First-principles data

With r2SCAN+rVV10 with HSE06 band edges, we obtain for a Nb₃Si₂(100) contact to BaMg₂P₂(101̄1) (remark: this method failed a lab check: a barrier's change between two metals on one substrate) an electron barrier height of -0.01 eV and a hole barrier height of 1.77 eV. Calculations on TaV2 on c-BN(110) with r2SCAN with HSE06 band edges (remark: this method failed its lab check) yield an electron barrier height of 3.28 eV and a hole barrier height of 2.50 eV. With r2SCAN+rVV10 with HSE06 band edges, we obtain for a Ta₂Si(101) contact to BaCu₂O₂(112) (remark: this method failed a lab check: a barrier's change between two metals on one substrate) an electron barrier height of 0.43 eV and a hole barrier height of 2.15 eV. Calculations on NiAl on 3C-SiC(110) with r2SCAN with HSE06 band edges (remark: this method failed its lab check) yield an electron barrier height of 0.71 eV and a hole barrier height of 1.51 eV. In experiments on NiAl on SiC (6H), the Schottky barrier for holes is 1.37 eV (p-type, I-V). Calculations on a Zr(0001) contact to 1L GaTe with r2SCAN+rVV10 with HSE06 band edges (remark: the sheet didn't stay whole; this method failed a lab check: a barrier's change between two contacts, against spectra) yield an electron barrier height of 1.021 eV and a hole barrier height of 1.102 eV. With r2SCAN with hybrid band edges, we obtain for the a-Al₀.₉Hf₀.₁O₁.₅₅/GaN interface (remark: a learned potential made the glass; this method failed a lab check: barrier for electrons) a CBO (Al₀.₉Hf₀.₁O₁.₅₅ relative to GaN) of 2.378 eV. Calculations on monolayer MoTe2 on ZrSiTe with r2SCAN+rVV10 with HSE06 band edges (remark: this method failed a lab check: a barrier's change between two contacts, against spectra) yield an electron barrier height of 1.169 eV and a hole barrier height of 0.207 eV. Calculations on a NiSi₂(110) contact to Bi₂In₄S₉(100) with r2SCAN+rVV10 with HSE06 band edges (remark: this method failed a lab check: a barrier's change between two metals on one substrate) yield an electron barrier height of -0.10 eV and a hole barrier height of 2.40 eV. With r2SCAN+rVV10 with HSE06 band edges, we obtain for a VH₂(111) contact to GaAs(111)B (remark: this method failed a lab check: a barrier's change between two metals on one substrate) an electron barrier height of 1.10 eV and a hole barrier height of 0.21 eV. With r2SCAN with HSE06 band edges, we obtain for AuZn on ZnO(0001) (remark: this method failed its lab check) an electron barrier height of 0.19 eV and a hole barrier height of 2.31 eV. With r2SCAN with HSE06 band edges, we obtain for a ZrIr₃ contact on InP(001) (remark: this method failed its lab check) an electron barrier height of 0.30 eV and a hole barrier height of 1.03 eV. With r2SCAN with HSE06 band edges, we obtain for a Bi contact on InP(110) (remark: this method failed a lab check: a barrier's change between two contacts on one III–V crystal; this method failed a lab check: a barrier's change between two nitrides or other such compounds on Si or Ge) an electron barrier height of 0.47 eV and a hole barrier height of 0.86 eV. Calculations on a TiN(100) contact to AgInTe₂(001) with r2SCAN+rVV10 with HSE06 band edges (remark: this method failed a lab check: a barrier's change between two metals on one substrate) yield an electron barrier height of 0.80 eV and a hole barrier height of 0.00 eV. With r2SCAN with HSE06 band edges, we obtain for a ScNiSi contact on AlN(0001) (remark: this method failed its lab check) an electron barrier height of 2.91 eV and a hole barrier height of 2.70 eV. Calculations on a ScCu contact on 4H-SiC(0001) with r2SCAN with HSE06 band edges (remark: this method failed its lab check) yield an electron barrier height of 1.24 eV and a hole barrier height of 1.89 eV. With r2SCAN+rVV10 with HSE06 band edges, we obtain for Fd-3m Bi2Ru2O7(100) on Pa-3 MgTe2(100) (remark: this method failed a lab check: a barrier's change between two metals on one substrate) an electron barrier height of 1.08 eV and a hole barrier height of 0.66 eV. Calculations on a Pt(110) contact to MgGeP₂(110) with r2SCAN+rVV10 with HSE06 band edges (remark: this method failed a lab check: a barrier's change between two metals on one substrate) yield an electron barrier height of 0.92 eV and a hole barrier height of 1.17 eV. Calculations on hydrogen interstitial at the NiSi(010)/Si(001) interface (1.69×10¹⁴/cm²) with r²SCAN (remark: another sort of site lies lower; an idealized interface; this method failed its lab check) yield a Schottky barrier height for electrons of 0.39 eV and a barrier height for hole injection from the contact of 0.39 eV. With r2SCAN with HSE06 band edges, we obtain for a NbIr contact on α-Ga₂O₃(0001) (remark: this method failed its lab check) an electron barrier height of 0.31 eV and a hole barrier height of 4.31 eV. Calculations on a ZrGa₂ contact on AlGaSb₂(001) with r2SCAN with HSE06 band edges (remark: this method failed its lab check) yield an electron barrier height of 0.52 eV and a hole barrier height of 0.33 eV. With r2SCAN+rVV10 with HSE06 band edges, we obtain for Ag(111) on a MgAl₂O₄(001) substrate an electron barrier height of 3.30 eV. Calculations on the a-Nb₀.₈Ba₀.₂O₂.₂/1L WS₂ interface with r2SCAN with hybrid band edges (remark: a learned potential made the glass; this method failed its lab check) yield a CBO (Nb₀.₈Ba₀.₂O₂.₂ relative to WS₂) of 0.543 eV and a VBO (WS₂ relative to Nb₀.₈Ba₀.₂O₂.₂) of 2.809 eV. With HSE, we obtain for substitutional Pt on the Ni site at the NiGe(101)/Ge(111) interface (1.79×10¹⁴/cm²) (remark: an idealized interface; the same calculation in r2SCAN failed its lab check) a Schottky barrier height for electrons of 0.43 eV and a barrier height for hole injection from the contact of 0.32 eV. With r2SCAN+rVV10 with HSE06 band edges, we obtain for Cu(111) on SiO2(0001) (quartz structure) an electron barrier height of 2.49 eV. Experiment gives Cu on SiO2 (amorphous) a Schottky barrier for electrons of 3.8 eV (film, metal Fermi level to SiO2 conduction band edge).